According to r2SCAN+rVV10, a single Al adatom at an A step (with a square microfacet) of Cu(111) has a distance to the nearest Cu atom (at the step's foot) of 2.45 Å, a Bader charge (at the step's foot) of 1.08 e and a magnitude of its Hirshfeld spin moment (at the step's foot) of 0.00 μB.

According to RPBE, a single Co adatom on a pseudomorphic Cu monolayer on Co(0001) (remark: the added element's arrangement is assumed) has a distance to the nearest Cu atom (at its lowest site) of 2.41 Å, a height above the clean surface's outermost atom (at its lowest site) of 1.89 Å, a Bader charge (at its lowest site) of 0.20 e, a magnitude of its Hirshfeld spin moment (at its lowest site) of 2.10 μB and an energy in the hcp hollow less that in the fcc hollow of 0.006 eV.

At the DFT (PBEsol) level, the Ru monomer on a monolayer of Cu strained pseudomorphically to Rh(111) (remark: the adatom is metastable, as it's lower once it enters or rearranges the surface; it's partly embedded in the top layer; functionals disagree on its spin; the added element's arrangement is assumed) shows a distance to the nearest Cu atom (at its lowest site) of 2.28 Å, a height above the clean surface's outermost atom (at its lowest site) of 0.11 Å, a Bader charge (at its lowest site) of 0.01 e and a magnitude of its Hirshfeld spin moment (at its lowest site) of 0.00 μB.